Calculated properties

r2SCAN+rVV10 predicts that Mg2SnMoSe6 [R-3m] (remark: the magnetic order is undecided) has a net spin moment of 0.19 μB per atom. r²SCAN gives CuYBaO3 [Pbcm] a crystallographic density Dx of 5.26 g/cm³, an energy above the convex hull of competing phases of 41 meV per atom and a cohesive energy (E_coh) of 5.77 eV/atom. r²SCAN predicts that CoCa4N4 [I4/m] has a bulk elastic modulus of 76 GPa. r2SCAN+rVV10 gives VRhS4 [P4_122] a formation energy from the elements of -0.70 eV/atom.